Computed values

Formula & Space group & System & Method & Result & experiment \\
\hline
tetragonal W$_{2}$Nb & I4/mmm & - & r2SCAN meta-GGA & bulk elastic modulus 267 GPa & - \\
type-II clathrate silicon & Fd-3m & (111) facet & r2SCAN meta-GGA & specific surface energy 1.1 J/m2 & Si (phase not stated): surface energy = 1.24 J/m² ((111) face, 77 K, approximate value, cryogenic measurement) \\